Simulation summary

the aqueous cleavage of the Si-O bond of Si(OH)F2-OSiH3 (a cluster model of SiO2) by water (helped by NH3), 3 further explicit waters, etchant at 1 mol/L, associative path | ωB97M-V/SMD//B3LYP-D4 (remark: this method missed its lab check) | gas-phase ΔE_el part of the activation Gibbs energy at 25 °C 75.5 kJ/mol | continuum solvation correction ΔΔG_solv to the free-energy barrier at 25 °C -5.9 kJ/mol | ΔZPE‡ at 25 °C -7.6 kJ/mol | thermal enthalpy term ΔH‡_therm of the Gibbs energy of activation at 25 °C -2.1 kJ/mol | entropy term (-TΔS) of the free energy barrier at 25 °C 4.0 kJ/mol